Calculated properties

Compound & Space group & System & Method & Remark & Result \\
\hline
ZrSiC2 & R3m & -0.8% uniaxial strain along [0001] & PBEsol & - & hole effective mass mh* harmonically averaged over directions 0.775 m0; total energy per atom referenced to zero strain 0.843 meV atom⁻¹; uniaxial stress (+ tensile, − compressive) -2.503 GPa \\
rhombohedral AlAs₄Ga₅P₂ & R3 & under 6 GPa pressure & PBEsol & - & hole effective mass mh* harmonically averaged over directions 0.228 m0 \\
high cristobalite (silicon(IV) oxide) & - & -1.2% [001] uniaxial strain & PBE+D3(BJ) & doubtful & hole effective mass mh* harmonically averaged over directions 1.329 m0 \\
NaLiSe2 & P63/mmc & - & PBEsol & - & hole effective mass mh* harmonically averaged over directions 0.645 m0 \\